[LAK on r²SCAN geometries] amorphous oxide of In and Ga in the atomic ratio 1:5, Ga atom (bonded to 4 O; 2.99 Å from the defect) at an O vacancy (charge +2; the missing O was bonded to 3 Ga; nearest metals Ga at 2.1 Å, Ga at 2.4 Å, Ga at 3.0 Å, Ga at 3.1 Å and Ga at 3.6 Å) (remark: such values missed their lab check; a learned potential made the glass; includes a lasting rearrangement of the glass): nuclear quadrupole coupling constant C_Q of ⁷¹Ga = -34.2 MHz
[r2SCAN] amorphous Ga2O3, Ga atom (bonded to 5 O; to 4 O without the defect; 3.55 Å from the defect) at an O vacancy with one H 2.9 Å away (charge -1; as H on metal; the missing O was bonded to 3 Ga; the metals nearest to the vacant site are Ga at 1.3 Å, Ga at 1.6 Å, Ga at 2.6 Å, Ga at 3.5 Å and Ga at 3.5 Å) (remark: such values missed their lab check; a learned potential made the glass; metals trap two of the electrons): nuclear quadrupole coupling constant C_Q of ⁷¹Ga = 31.5 MHz, quadrupole asymmetry parameter η = 0.29
[HSE06 on r²SCAN geometries] amorphous indium gallium zinc oxide with an atomic ratio of In:Ga:Zn = 1:4:1, Ga atom (bonded to 4 O; 3.21 Å from the defect) at interstitial H (charge -1; as H on metal; nearest metals In at 1.8 Å, In at 3.0 Å, Ga at 3.1 Å, Ga at 3.2 Å and Ga at 3.2 Å) (remark: such values missed their lab check; a learned potential made the glass; usually not the lowest form at this charge; includes a lasting rearrangement of the glass): nuclear quadrupole coupling constant C_Q of ⁷¹Ga = 28.5 MHz
[HSE06 on r²SCAN geometries] amorphous oxide of In and Ga in the atomic ratio 1:2, Ga atom (bonded to 5 O; 3.70 Å from the defect) at an O vacancy holding two H (charge +2; as one H on metal and a hydroxyl; the missing O was bonded to 1 In and 2 Ga; nearest metals Ga at 1.9 Å, In at 2.2 Å, Ga at 2.5 Å, Ga at 2.8 Å and Ga at 3.6 Å) (remark: such values missed their lab check; a learned potential made the glass): nuclear quadrupole coupling constant C_Q of ⁷¹Ga = -26.5 MHz
[HSE06 on r²SCAN geometries] amorphous oxide of Ga and Zn in the atomic ratio 2:1, Ga atom (bonded to 4 O; 2.44 Å from the defect) at interstitial H (charge -1; as a hydroxyl; nearest metals Ga at 2.4 Å, Ga at 2.4 Å, Ga at 2.6 Å, Ga at 2.9 Å and Ga at 3.0 Å) (remark: such values missed their lab check; a learned potential made the glass; metals trap two of the electrons; includes a lasting rearrangement of the glass): nuclear quadrupole coupling constant C_Q of ⁷¹Ga = 23.1 MHz
[LAK on r²SCAN geometries] amorphous Ga-Zn oxide (Ga:Zn = 5:1), Ga atom (bonded to 4 O; 3.74 Å from the defect) at an O vacancy (charge 0; the missing O was bonded to 3 Ga and 1 Zn; nearest metals Ga at 1.4 Å, Ga at 1.8 Å, Zn at 2.6 Å, Ga at 2.8 Å and Ga at 3.5 Å) (remark: such values missed their lab check; a learned potential made the glass; includes a lasting rearrangement of the glass): nuclear quadrupole coupling constant C_Q of ⁷¹Ga = -22.1 MHz
[LAK on r²SCAN geometries] amorphous oxide of Ga and Zn in the atomic ratio 1:1, Ga atom (bonded to 4 O at 1.81 to 1.87 Å), sample 4, generated by quenching, no defect introduced (remark: such values missed their lab check; a learned potential made the glass): nuclear quadrupole coupling constant C_Q of ⁷¹Ga = 7.2 MHz